stack of ZrO₂ (monoclinic, (010) orientation) between TiN(001) electrodes with its oxygen content raised by 5.5 atoms/nm², N atom (bonded to 5 Ti at 1.97 to 2.37 Å; 3.1 Å from the defect's centre; in the electrode's outer plane) at O on N's site (in the electrode's outer plane) in a stack by r²SCAN ΔSCF (remark: atoms' shifts narrowly missed their lab check; one small model of the interface) -> N 1s binding energy shift with respect to the same atom without the defect 0.08 eV
NiSi₂ (Fm3̄m, cubic), vacancy-mediated calcium diffusion, on Si's site, paired with a vacancy of Si, rich limits set by the pure elements or spontaneous vacancies, ignoring other compounds by DFT (r2SCAN) (remark: this method missed its lab check; diffusion in real samples may be far faster) -> activation energy of diffusion with equilibrium vacancies, Ni-rich 0.77 eV, activation energy of diffusion with equilibrium vacancies, Si-rich 0.94 eV
the gas-phase oxidative addition PtCl2(CO) + GeH4 → PtH(GeH3)Cl2(CO) by r²SCAN-D4//ωB97X-D3(BJ) (remark: the same calculation in ωB97M-V missed its lab check on transition metals' reaction enthalpies; a species has a lower, rearranged form; the bond is only partly broken in the product) -> reaction enthalpy ΔHr (298 K) -126.3 kJ/mol
dimer-reconstructed Si(100)-(2×1) surface with each dimer atom capped by one Cl, etch step (*Ge)SiCl3 + *Si-Cl → *Ge-*Si + SiCl4(g), where the two that stay were already bonded before the step (SiCl4 leaving, with a neighbour's Cl; once the site has reacted with 2 Cl2; Ge in place of two of the site's Si neighbours), 1.18 nm² cell by r²SCAN+rVV10 (remark: not checked against measurements; includes the strain of a crowded layer; the atom is taken from another neighbour than the equation's) -> reaction energy to separated products at the most favourable site found -1.52 eV
trisilylamine adsorbed on a free monolayer of WSe2, coverage 0.66 per nm², intact by r²SCAN+rVV10 -> sum of the net atomic Bader charges over the adsorbate -0.01 e, E_vac(after adsorption) − E_vac(before adsorption) -0.01 eV
the reaction Ir(cod)(Cp)* → Ir(Cp)* + cod* on Ir(211) precovered with 1.6 (Cp) per nm², 1.82 nm² cell, cod: 1,5-cyclooctadiene by optB88-vdW//rev-vdW-DF2 (remark: the same calculation in rev-vdW-DF2 missed its lab check on clean surfaces' barriers; an adsorbate's ring lies on the surface, and has nearly left its metal; the barrier may be far too high, as the path may not begin at the reactant's lowest pose; the path may rise further; only an estimate, as no saddle converged) -> activation barrier relative to the adsorbed reactant 2.78 eV
amorphous indium gallium oxide with an atomic In:Ga ratio of 1:1, O atom (of a hydroxyl; neighbours In at 2.16 Å (which has 6 O), In at 2.19 Å (6 O), In at 2.40 Å (4 O); H at 0.970 Å; 0.97 Å from the defect) at interstitial H (charge -1; as a hydroxyl; nearest metals In at 2.5 Å, In at 2.5 Å, In at 2.6 Å, In at 2.8 Å and Ga at 3.0 Å) by HSE06 on r²SCAN geometries (remark: such values missed their lab check; a learned potential made the glass; metals trap two of the electrons, and in HSE06 such forms are almost never as stable as charge +1; includes a lasting rearrangement of the glass) -> ¹⁷O quadrupolar coupling constant C_Q -5.89 MHz, electric-field-gradient (EFG) asymmetry η 0.23
diamond(111), with one H on each top C atom, etch step (*C)3CH + H(g) → (*C)2CH2 + *C• (H• breaking the C-C back bond), 0.88 nm² cell by transition-state theory on RPBE//r²SCAN+rVV10 (remark: r2SCAN+rVV10 missed its lab check on barriers; a lower path may exist; semilocal DFT tends to lower or remove radicals' barriers) -> log base 10 of the number of barrier crossings per second per open site from the gas at 25 °C and 1 Torr -33.6, log base 10 of the number of barrier crossings per second per open site from the gas at 250 °C and 1 Torr -17.1, log base 10 of the number of barrier crossings per second per open site from the gas at 600 °C and 1 Torr -8.3
diamond-cubic Ge, C_Ge-Hᵢ, at the measured lattice, charge 0, spin 1/2, about C3v symmetry, nucleus: Ge with 4 Ge at 2.44 to 2.45 Å, 7.74 Å from the atom with the most spin, mean of 3 alike by r²SCAN on HSE06 geometries -> Voronoi atomic spin population ρ 0.009 electrons
N on O's site near the interface of amorphous Al2O3 on amorphous InGaZnO4, 2.6 Å into the amorphous Al2O3 from interface 2, at a site bonded to 2 Al by HISS (remark: one site in one model; not converged with the cell's size; its depth differs with its charge; the same calculation in HSE06 missed its lab check) -> Hubbard U of the defect level, U_eff, with q = +2 as the middle charge state 0.86 eV, Hubbard U of the defect level, U_eff, with q = +1 as the middle charge state 0.47 eV
reaction SiH₃CH₃* → SiH₂CH₃* + H* on Si-terminated CoSi₂(111) precovered with 1.3 iPr-amd per nm², 1.49 nm² cell, iPr-amd: N,N'-diisopropylacetamidinate by optB88-vdW//rev-vdW-DF2 (remark: not checked against measurements) -> reaction energy with each species adsorbed separately -0.51 eV
chlorinated α-Al2O3(0001), with 5.1 terminal Cl and 5.1 bridging OH per nm², C atom (in C4H13N2Si; bonded to 3 H and N; C-N 1.50 Å; one of 2 alike) of the adsorbed product of the step O-H* + SiH(NMe2)3 → O-SiH(NMe2)2* + HNMe2, coverage 0.73 per nm² by PBEsol ΔSCF on r²SCAN+rVV10 geometries (remark: its lab check passed, but had no case like this; the product may have lower forms) -> binding energy Eb of the carbon 1s level with respect to the vacuum level of the surface without adsorbates (calibrated to one measured line) 292.32 eV
SiHMe3 adsorbed on fluorinated rutile TiO2(110), with 5.2 terminal F and 5.2 bridging F per nm², coverage 0.87 per nm², intact by r²SCAN+rVV10 (remark: the surface is metastable, as it has a lower form; at best metastable, as a reacted form is lower in r2SCAN+rVV10) -> sum of the net atomic Bader charges over the adsorbate 0.03 e, E_vac(after adsorption) − E_vac(before adsorption) 0.08 eV
α-quartz SiO₂, Al_Si-Fᵢ, net spin 0 μB at charge 0 and 1 μB at charge -1 by DD-r²SCAN (remark: the same atoms are lower as another defect) -> mass-weighted lattice relaxation ΔQ between the 0 and -1 charge states 10.32 amu^½ Å, largest single-atom relaxation between charge states 0 and -1 1.92 angstrom
amorphous gallium zinc oxide with an atomic Ga:Zn ratio of 2:1, Ga atom (bonded to 4 O; 1.72 Å from the defect) at an O vacancy with two H 3.4 and 5.8 Å away (charge +2; as one H on metal and a hydroxyl; the missing O was bonded to 2 Ga and 1 Zn; the metals nearest to the vacant site are Ga at 1.7 Å, Ga at 2.0 Å, Zn at 2.2 Å, Ga at 3.3 Å and Zn at 3.4 Å) by HSE06 on r²SCAN geometries (remark: such values missed their lab check; a learned potential made the glass; includes a lasting rearrangement of the glass) -> nuclear quadrupole coupling constant C_Q of ⁷¹Ga -20.9 MHz
clean MgO(100), ordered monolayer of the carboxylic acid C9H18O2 (R-COOH → RCOO* + H*, R = octyl, H* on a surface anion), 3.79 molecules per nm², 1 per cell by BEEF-vdW on rev-vdW-DF2 geometries (remark: this kind of calculation missed its lab check; such changes were mostly too negative) -> work function shift ΔΦ on coating (vacuum-level step, excluding band bending) 0.98 eV
wurtzite-type ZnS with magnesium substituted on 50% of the cation sites, stress-free, one quasi-random Zn24Mg24S48 cell, lowest unconstrained path found for polarization reversal in 48 formula units by HSE06 on r²SCAN+rVV10 geometries (remark: not checked against measurements) -> energy barrier to polarisation reversal, ΔEb 59.0 meV per formula unit
O_i defect in amorphous In-Ga-Zn oxide, cation ratio In:Ga:Zn = 1:3:2, mean over 3 sites with 1 In + 1 Ga + 1 Zn around the defect's anion, Fermi level at the conduction band minimum, against ½O2 by hybrid DFT (HSE06) (remark: a learned potential made the glass; not checked against measurements, and a related check on crystals missed) -> energy of formation for charge state -2 -1.77 eV
vacant O site near the interface of orthorhombic-phase HfO₂(100) on amorphous SiO₂, 0.3 Å into the orthorhombic HfO2 from interface 2, at a site bonded to 2 Hf + 1 Si by DFT (r2SCAN) (remark: one site in one model; the same calculation in HSE06 missed its lab check) -> Hubbard U of the defect level, U_eff, with q = -1 as the middle charge state 0.37 eV
rhombohedral LaAlO3 (R-3c), F on O's site next to a vacancy of O, in the lowest form on its migration path by DFT (r2SCAN) (remark: rough, as the host's stress is far from linear; a rival form or path lies close; the pair may not be bound; not checked against measurements) -> relaxation volume ΔV_rel of the +1 charge state, Fermi energy at the valence band edge -0.3 Å3, trace of the relaxation volume tensor for q = +1, EF at the CBM -1.3 Å3
nitrided SiO2 on 4H-SiC(11-20), N atom (bonded to 1 C at 1.55 Å and 2 Si at 1.78 to 1.80 Å; bonded to the added C; 0.9 Å into the 4H-SiC from the interface) at C on Si's site (charge 0; 0.9 Å into the 4H-SiC from the interface) in a stack by HSE06 ΔSCF (remark: atoms' shifts narrowly missed their lab check; one small model of the interface) -> N 1s binding energy shift with respect to the same atom without the defect 0.35 eV
AlEt3 adsorbed on a free monolayer of WS2, coverage 0.72 per nm², intact by r²SCAN+rVV10 -> sum of the net atomic Bader charges over the adsorbate 0.00 e, E_vac(after adsorption) − E_vac(before adsorption) 0.12 eV
F_O in amorphous In-Ga-Zn-O (In:Ga:Zn = 2:3:1) by DD-PBE0 (remark: a learned potential made the glass; not checked against measurements; a lower hop is often missed; one hop doesn't show how mobile it is) -> σ over sites of the minimum single-hop migration barrier, F at q = +1 0.60 eV
amorphous gallium zinc oxide with an atomic Ga:Zn ratio of 1:1, O atom (neighbours Ga at 1.85 Å (which has 4 O), Zn at 1.95 Å (4 O), Zn at 1.98 Å (4 O)), defect-free, quenched sample 2, rearranged to a lower form, 1 eV broadening, energy scale calibrated to ZnO's measured peak by r²SCAN with a full core hole (remark: not checked against measurements; a learned potential made the glass) -> peak absorption cross section at the oxygen K edge (1st peak out of 3) 0.99 Mb, σ_abs at O K-edge peak 2 of 3 0.85 Mb, maximum cross-section of the 3rd of 3 peaks in the O K-edge absorption spectrum 0.51 Mb
TiN(001)/monoclinic HfO₂(010)/TiN(001) capacitor, Al on Ti's site (0.4 Å outside the electrode's outer plane; nearest its centre are Al at 0.0 Å, O at 1.8 Å and N at 2.0 Å) in a stack by PBEsol on r²SCAN geometries (remark: atoms' shifts narrowly missed their lab check; one small model of the interface; the stack has a lower, rebuilt form) -> defect-induced initial-state O 1s core-level shift for one atom 1.8 Å from the defect center -0.05 eV, mean initial-state N 1s core-level shift (CLS) in binding energy due to the defect for 2 atoms at 2.0 Å from its centre -0.25 eV, mean initial-state N 1s core-level shift (CLS) in binding energy due to the defect for 2 atoms at 2.1 Å from its centre -0.20 eV, defect-induced initial-state N 1s core-level shift for one atom 2.5 Å from the defect center -0.29 eV, mean initial-state Ti 2p core-level shift (CLS) in binding energy due to the defect for 2 atoms at 2.9 Å from its centre 0.09 eV, defect-induced initial-state Ti 2p core-level shift for one atom 3.0 Å from the defect center 0.05 eV
Rh(acac)(cod) adsorbed on Rh(211) precovered with 7.9 NH per nm², 1.78 nm² cell, acac: acetylacetonate, cod: 1,5-cyclooctadiene by RPBE//rev-vdW-DF2 (remark: the same calculation in rev-vdW-DF2 missed its lab check on clean surfaces; it binds differently on the clean surface) -> change in E_ads with respect to the pristine surface (positive = less strongly bound) 0.62 eV
MgZnO₂ (Pmc2₁, orthorhombic), Co_Zn, an ordered alloy by DD-RSH-CAM -> r_min(Co–O), charge state q = +2 1.78 angstrom, off-center displacement of Co (charge state +2) 0.02 angstrom, r_min(Co–O), charge state q = +1 1.85 angstrom, off-center displacement of Co (charge state +1) 0.03 angstrom, r_min(Co–O), charge state q = 0 2.00 angstrom, off-center displacement of Co (charge state 0) 0.00 angstrom
4H-SiC (P63mc), As on Si's site next to O on C's site, 4H polytype, charge +1, Cs symmetry by HSE06 at r²SCAN's lattice -> mean separation of the defect's oxygen atom from 3 neighbouring silicon atoms 1.811 angstrom
HfO2/SiO2 on Si0.75Ge0.25(001) strained to Si, added Br atom (bonded to 1 Si at 2.25 Å; 0.5 Å into the amorphous SiO2 from the Si0.75Ge0.25/SiO2 interface at the channel's upper face) at a Si dangling bond (backed by one Ge, one O and one Si) with added Br (charge 0; 0.2 Å into the Si0.75Ge0.25 from the Si0.75Ge0.25/SiO2 interface at the channel's upper face) in a stack by HSE06 ΔSCF (remark: atoms' shifts narrowly missed their lab check; one small model of the interface; the alloy is an ordered stand-in) -> bromine 3d5/2 core-electron binding energy (ref. Si₀.₇₅Ge₀.₂₅ VBM, single-line experimental calibration) 68.83 eV
amorphous HfO2 with 6.7 OH per nm², surface O atom (bonded to Hf, and to W of the adsorbate; 0.1 Å above the adsorbate-free surface's top heavy atom) beside reacted WCl6 (split into Cl5W (on Hf and O) and Cl (on Hf)), coverage 0.84 per nm² by r²SCAN on r²SCAN+rVV10 geometries (remark: one small patch, and a learned potential made the glass; other products may be lower; less sure, as electrons probably drifted into a level that the hole pulls down) -> atoms-in-molecules (AIM) charge on O with the core vacancy present and its charge counted -0.64 e
amorphous In-Ga oxide (In:Ga = 2:1), O atom (neighbours Ga at 1.89 Å (which has 4 O), In at 2.25 Å (6 O), In at 2.26 Å (6 O), In at 2.36 Å (6 O)), defect-free, quenched sample 8 by r²SCAN ΔSCF (remark: not checked against measurements; a learned potential made the glass) -> O 1s BE shift vs. mean O BE of the defect-free film 0.02 eV
cubic zinc-blende AlN with 8.33% of the cations substituted by Sb, stress-free, one quasi-random Al44Sb4N48 cell by HSE06 on r²SCAN+rVV10 geometries (remark: this method missed its lab check) -> computed band-gap energy (counting any defect levels) 1.24 eV